compound & symmetry & theory & remark & frequency of the most unstable phonon mode [cm-1] \\
\hline
LaWN3 (lanthanum tungsten nitride) & Amm2, #38 & r²SCAN & has imaginary modes & -129 \\